Computed values

Q: What does transition-state theory on r2SCAN+rVV10 give for the reaction HfCl4 → HfCl3* + Cl* at a full inhibitor layer of hexafluoroacetylacetone (enol) (bound by Hhfac → C5HO2F6* + ½ H2; 2.5 per nm²) on pristine Ru(0001) (1.57 nm² slab cell, gas phase at 10 Pa) (remark: not checked against measurements; from a constrained structure, not a true saddle; the inhibitors move aside, over an unknown barrier; the top may be a constrained point on the way into the layer; with estimated vibrations)?
A: The Arrhenius activation energy referenced to the adsorbed state at 250 °C is 0.52 eV, the log10 of the first-order pre-exponential factor for reaction of the adsorbed species in s⁻¹ at 250 °C is 12.1, the base-10 logarithm of the unimolecular rate constant from the adsorbed state in s⁻¹ at 250 °C is 7.0, the log10(k$_{rev}$/s⁻¹) at 250 °C is 4.3 and the log10 of the forward rate per site in s⁻¹ at 250 °C, ignoring the reverse reaction is -2.3.

Task: estimate the transition-state theory on r2SCAN+rVV10 result for the reaction [C4H7O]* + Ru(tmm)(CO)3 → [C4H7O]Ru(tmm)(CO)2* + CO (Ru(tmm)(CO)3 = tricarbonyl(trimethylenemethane)ruthenium) at a full inhibitor layer of butanal (bound by butanal → C4H7O* + ½ H2; 5.6 per nm²), less one molecule per cell, on clean TiN(100) surface (1.78 nm² slab cell, gas phase at 10 Pa) (remark: not checked against measurements; from a constrained structure, not a true saddle; with estimated vibrations).
Answer: Arrhenius activation energy referenced to the adsorbed state at 250 °C 2.26 eV, log10 of the first-order pre-exponential factor for reaction of the adsorbed species in s⁻¹ at 250 °C 11.3, base-10 logarithm of the unimolecular rate constant from the adsorbed state in s⁻¹ at 250 °C -10.5 and log10 of the reaction probability per impingement at T = 250 °C -23.5